formula & system & functional & remark & result \\
\hline
Ti-doped t-Hf$_{0.5}$Zr$_{0.5}$O$_{2}$ (P42/nmc, 6.25% Ti on cation sites) & clamped to the polar phase's (001) plane at -1% biaxial strain, in its own lowest orientation, one quasi-random Hf15Zr15Ti2O64 cell & GGA-PBEsol & the same calculation in r2SCAN+rVV10 missed its lab check; the tetragonal cell is distorted, and is tetragonal only on average; functionals disagree widely & mean strain-clamped static permittivity, electronic plus ionic 30.8; clamped out-of-plane static dielectric constant with the c axis lying in the film plane 36.3; ε$_{min}$^S (static, smallest principal value) 21.2; intermediate principal value of the clamped static dielectric tensor 33.6; highest principal static k value at fixed strain 37.7 \\
Ba-doped polar orthorhombic Hf$_{0.5}$Zr$_{0.5}$O$_{2}$ (Pca2₁) with Ba on 3.12% of cation sites and charge-compensating vacancies on 1.56% of O sites & (111) film at 0% biaxial strain, one quasi-random Zr16Hf15BaO63 cell & DFT-LDA & not checked against measurements & mean strain-clamped static permittivity, electronic plus ionic 23.1; static dielectric constant perpendicular to the film plane at constant strain 23.1; one third of the trace of the optical dielectric tensor 5.31; static dielectric constant along the long a axis at fixed strain 20.5; clamped static relative permittivity along b 24.6; static dielectric tensor component ε$_{33}$ at fixed strain, with 3 along the polar axis c 24.3 \\